Computed values

Calculations on NiCo2Nb4Se12 (C2/m, monoclinic) with r2SCAN+rVV10 yield an energy cost of exfoliation per unit area (ΔE_exf) of 22.5 meV/Å², an E_exfoliation of 73 meV atom⁻¹, a work function W of the 2D sheet of 5.42 eV, a monolayer thickness between outermost atomic centers of 5.18 Å and a center-to-center distance between adjacent layers in the bulk of 6.51 Å.
With HSE06 hybrid DFT, we obtain for a chlorine substitutional on oxygen in Ti2SnO6 (P-31m, trigonal) a transition level ε(0/+1) measured from the VBM of 3.47 eV and a transition level ε(0/+1) measured down from the CBM of 0.00 eV.
Calculations on a (102)-oriented surface of Cd2OSe (I-42d, tetragonal) (terminated by Cd over Cd2O2Se2) with r2SCAN meta-GGA yield an azimuthally averaged tensile surface stress of 0.0 N/m.
With r2SCAN+rVV10, we obtain for AgNb2Se2S4 (C2/m, monoclinic) a volume per atom of 20.8 Å^3/atom.
With r2SCAN with HSE06 band edges, we obtain for an aluminum substitutional on indium in rh-In2O3 a transition level ε(0/+1) measured from the VBM of 0.87 eV and a transition level ε(0/+1) measured down from the CBM of 1.87 eV.
Calculations on a (001)-oriented surface of BaFe4InO7 (P2_1, monoclinic) (terminated by Fe over O) with r2SCAN+U yield a γ_surf of 1.02 J/m².
Calculations on a (100)-oriented surface of Y2BiGaS6 (P2_1/m, monoclinic) (terminated by Bi over a half layer of S and S, from the bulk band edges) with r2SCAN+rVV10 yield an ionization energy of 4.29 eV.
With r2SCAN meta-GGA, we obtain for a (100)-oriented surface of MnOF2 (P2_1/c, monoclinic) (terminated by a half layer of O over a half layer of O and F) an O magnetic moment (topmost sites, within atomic spheres) of 0.53 μ_B and a Mn magnetic moment (topmost sites, within atomic spheres) of 3.92 μ_B.
Calculations on the (110) surface of K2Fe(SO4)F3 (Pbcn) (ending in half a plane of O over K, from the bulk band edges) with HSE06 hybrid DFT yield an electron affinity χ of 3.24 eV.
Calculations on a (010)-oriented surface of Li2Nd2Si3 (Cmcm, orthorhombic) (terminated by 2 Li over Si and, on the other side, terminated by Nd over 2 Si) with r2SCAN meta-GGA yield a surface energy γ̄ (mean of top and bottom surfaces) of 1.31 J/m² and a mean surface stress (fxx + fyy)/2 (tension positive) of 0.8 N/m.
With r2SCAN with HSE06 band edges, we obtain for a phosphorus substitutional on arsenic in boron subarsenide (B6As) (in the growth that favours it most) a defect formation energy ΔHD,q (q = 0, EF = EV) of 0.06 eV.
With r2SCAN with HSE06 band edges, we obtain for a bromine substitutional on tellurium in RuAsTe (P2_1/c, monoclinic) (in the growth that favours it most) (remark: further charges may be stable) a midgap formation energy of 1.01 eV.